{"formula": "monoclinic La2Cu2Si", "sg": "C2/m", "xc": "r²SCAN", "number of 3p electrons per silicon atom in filled states": 3.2, "Si 3p-band center vs. EF (occupied states) [eV]": -2.26}
{"formula": "IrIn2Ga", "sg": "I41/amd", "xc": "r²SCAN", "number of 4s electrons per gallium atom in filled states": 1.3, "centroid of the occupied Ga 4s PDOS (E_VBM = 0) [eV]": -6.37, "number of 4p electrons per gallium atom in filled states": 2.0, "centroid of the occupied Ga 4p PDOS (E_VBM = 0) [eV]": -3.21}
{"formula": "trigonal Rb3PbSn2Cl9", "sg": "P-3m1", "xc": "r²SCAN+rVV10", "number of 4p electrons per rubidium atom in filled states": 6.0, "centroid of the occupied Rb 4p PDOS (E_VBM = 0) [eV]": -12.12, "number of 6s electrons per lead atom in filled states": 1.9, "centroid of the occupied Pb 6s PDOS (E_VBM = 0) [eV]": -7.93, "number of 6p electrons per lead atom in filled states": 1.3, "number of 5s electrons per tin atom in filled states": 1.9}
{"formula": "rhombohedral Ra3SrCa2W2O12", "sg": "R3", "xc": "r²SCAN", "number of 5d electrons per tungsten atom in filled states": 3.1, "centroid of the occupied W 5d PDOS (E_VBM = 0) [eV]": -3.75, "number of 2p electrons per oxygen atom in filled states": 5.1, "centroid of the occupied O 2p PDOS (E_VBM = 0) [eV]": -1.73}
{"formula": "tetragonal BaMg2Sn2", "sg": "P4/nmm", "xc": "r²SCAN", "number of 5p electrons per barium atom in filled states": 6.0, "Ba 5p-band center vs. EF (occupied states) [eV]": -14.20, "number of 5s electrons per tin atom in filled states": 1.7, "Sn 5s-band center vs. EF (occupied states) [eV]": -7.45, "number of 5p electrons per tin atom in filled states": 4.0, "Sn 5p-band center vs. EF (occupied states) [eV]": -2.16}
{"formula": "cubic La3Au3Sb4", "sg": "I-43d", "xc": "r²SCAN+rVV10", "number of 5d electrons per lanthanum atom in filled states": 2.2, "centroid of the occupied La 5d PDOS (E_VBM = 0) [eV]": -2.50, "number of 4f electrons per lanthanum atom in filled states": 0.2, "centroid of the occupied La 4f PDOS (E_VBM = 0) [eV]": -1.73, "number of 5d electrons per gold atom in filled states": 9.5, "centroid of the occupied Au 5d PDOS (E_VBM = 0) [eV]": -4.90}
{"formula": "AuGeSb", "sg": "C2", "xc": "r²SCAN+rVV10", "number of 5s electrons per antimony atom in filled states": 1.7, "Sb 5s-band center vs. EF (occupied states) [eV]": -9.66, "number of 5p electrons per antimony atom in filled states": 3.3, "Sb 5p-band center vs. EF (occupied states) [eV]": -3.40}
{"formula": "tetragonal Ag2ZnSiO4", "sg": "I-4", "xc": "r²SCAN", "number of 2p electrons per oxygen atom in filled states": 5.2, "centroid of the occupied O 2p PDOS (E_VBM = 0) [eV]": -3.60}
{"formula": "hexagonal BaSr2In6", "sg": "P6/mmm", "xc": "r²SCAN", "number of 5p electrons per barium atom in filled states": 6.0, "Ba 5p-band center vs. EF (occupied states) [eV]": -13.84, "number of 5s electrons per indium atom in filled states": 1.2, "In 5s-band center vs. EF (occupied states) [eV]": -5.77, "number of 5p electrons per indium atom in filled states": 2.6, "In 5p-band center vs. EF (occupied states) [eV]": -1.95}
{"formula": "La3Mg7Al4", "sg": "C2/m", "xc": "r²SCAN", "number of 5d electrons per lanthanum atom in filled states": 2.5, "La 5d-band center vs. EF (occupied states) [eV]": -1.53, "number of 4f electrons per lanthanum atom in filled states": 0.1, "La 4f-band center vs. EF (occupied states) [eV]": -1.05, "number of 3p electrons per aluminum atom in filled states": 3.1, "Al 3p-band center vs. EF (occupied states) [eV]": -1.64}
{"formula": "Sr2Fe2O5", "sg": "Fmmm", "xc": "r²SCAN+U", "number of 3d electrons per iron atom in filled states": 5.7, "centroid of the occupied Fe 3d PDOS (E_VBM = 0) [eV]": -5.72, "number of 2p electrons per oxygen atom in filled states": 5.2, "centroid of the occupied O 2p PDOS (E_VBM = 0) [eV]": -2.55}
{"formula": "tetragonal La2ScPd3Sn4", "sg": "P-4m2", "xc": "r²SCAN", "number of 5d electrons per lanthanum atom in filled states": 2.0, "La 5d-band center vs. EF (occupied states) [eV]": -2.12, "number of 4f electrons per lanthanum atom in filled states": 0.2, "La 4f-band center vs. EF (occupied states) [eV]": -1.42, "number of 3d electrons per scandium atom in filled states": 1.7, "Sc 3d-band center vs. EF (occupied states) [eV]": -1.54}
{"formula": "trigonal Tl3SrNi2F9", "sg": "P-3m1", "xc": "r²SCAN+U", "number of 2p electrons per fluorine atom in filled states": 5.7, "centroid of the occupied F 2p PDOS (E_VBM = 0) [eV]": -2.77}
{"formula": "monoclinic Sn2GeS4", "sg": "Cm", "xc": "r²SCAN+rVV10", "number of 5s electrons per tin atom in filled states": 1.8, "centroid of the occupied Sn 5s PDOS (E_VBM = 0) [eV]": -6.35, "number of 5p electrons per tin atom in filled states": 1.7, "number of 4s electrons per germanium atom in filled states": 1.2, "centroid of the occupied Ge 4s PDOS (E_VBM = 0) [eV]": -11.43, "number of 4p electrons per germanium atom in filled states": 2.2}
{"formula": "monoclinic Nd2V2O4(SeO3)4·H2O", "sg": "C2/c", "xc": "r²SCAN", "number of 5d electrons per neodymium atom in filled states": 1.1, "centroid of the occupied Nd 5d PDOS (E_VBM = 0) [eV]": -3.15, "number of 3d electrons per vanadium atom in filled states": 2.9, "centroid of the occupied V 3d PDOS (E_VBM = 0) [eV]": -3.34, "number of 1s electrons per hydrogen atom in filled states": 0.3, "centroid of the occupied H 1s PDOS (E_VBM = 0) [eV]": -6.89}
{"formula": "orthorhombic CsPrHgSe3", "sg": "Cmcm", "xc": "r²SCAN+rVV10", "number of 5p electrons per cesium atom in filled states": 6.0, "centroid of the occupied Cs 5p PDOS (E_VBM = 0) [eV]": -7.92, "number of 5d electrons per praseodymium atom in filled states": 1.9, "number of 5d electrons per mercury atom in filled states": 9.9, "centroid of the occupied Hg 5d PDOS (E_VBM = 0) [eV]": -6.57, "number of 4p electrons per selenium atom in filled states": 4.9}
{"formula": "rhombohedral La2Zn15Al2", "sg": "R-3m", "xc": "r²SCAN", "number of 5d electrons per lanthanum atom in filled states": 3.3, "La 5d-band center vs. EF (occupied states) [eV]": -2.37, "number of 4f electrons per lanthanum atom in filled states": 0.2, "La 4f-band center vs. EF (occupied states) [eV]": -1.67, "number of 3d electrons per zinc atom in filled states": 10, "Zn 3d-band center vs. EF (occupied states) [eV]": -7.92}
{"formula": "triclinic C13H14CuN4O2S", "sg": "P-1", "xc": "r²SCAN+rVV10", "number of 2p electrons per nitrogen atom in filled states": 3.4, "centroid of the occupied N 2p PDOS (E_VBM = 0) [eV]": -5.38, "number of 1s electrons per hydrogen atom in filled states": 0.6, "centroid of the occupied H 1s PDOS (E_VBM = 0) [eV]": -6.05, "number of 3p electrons per sulfur atom in filled states": 4.5, "centroid of the occupied S 3p PDOS (E_VBM = 0) [eV]": -2.40}
{"formula": "triclinic C7H4N3OTl", "sg": "P-1", "xc": "r²SCAN+rVV10", "number of 6s electrons per thallium atom in filled states": 1.9, "centroid of the occupied Tl 6s PDOS (E_VBM = 0) [eV]": -3.46, "number of 6p electrons per thallium atom in filled states": 0.6, "centroid of the occupied Tl 6p PDOS (E_VBM = 0) [eV]": -3.69, "number of 2p electrons per carbon atom in filled states": 2.6, "centroid of the occupied C 2p PDOS (E_VBM = 0) [eV]": -5.60}
{"formula": "barium tungstate-II", "xc": "r²SCAN", "number of 5p electrons per barium atom in filled states": 5.9, "centroid of the occupied Ba 5p PDOS (E_VBM = 0) [eV]": -10.09, "number of 5d electrons per tungsten atom in filled states": 3.1, "centroid of the occupied W 5d PDOS (E_VBM = 0) [eV]": -3.76, "number of 2p electrons per oxygen atom in filled states": 4.9, "centroid of the occupied O 2p PDOS (E_VBM = 0) [eV]": -2.02}
{"formula": "tetragonal Sc3GeN", "sg": "P4/mbm", "xc": "r²SCAN", "number of 2p electrons per nitrogen atom in filled states": 4.2, "N 2p-band center vs. EF (occupied states) [eV]": -4.63}
{"formula": "orthorhombic CaSn", "sg": "Cmcm", "xc": "r²SCAN", "number of 5s electrons per tin atom in filled states": 1.6, "Sn 5s-band center vs. EF (occupied states) [eV]": -7.47, "number of 5p electrons per tin atom in filled states": 3.6, "Sn 5p-band center vs. EF (occupied states) [eV]": -2.26}
{"formula": "orthorhombic Ba2CuSn3", "sg": "Fmmm", "xc": "r²SCAN", "number of 5p electrons per barium atom in filled states": 6.0, "Ba 5p-band center vs. EF (occupied states) [eV]": -13.87, "number of 3d electrons per copper atom in filled states": 9.8, "Cu 3d-band center vs. EF (occupied states) [eV]": -2.85, "number of 5s electrons per tin atom in filled states": 1.5, "Sn 5s-band center vs. EF (occupied states) [eV]": -7.36}
{"formula": "orthorhombic CaSn2Te4", "sg": "Cmcm", "xc": "r²SCAN+rVV10", "number of 5s electrons per tin atom in filled states": 1.8, "Sn 5s-band center vs. EF (occupied states) [eV]": -6.71, "number of 5p electrons per tin atom in filled states": 2.0, "number of 5s electrons per tellurium atom in filled states": 1.8, "Te 5s-band center vs. EF (occupied states) [eV]": -11.36, "number of 5p electrons per tellurium atom in filled states": 4.5}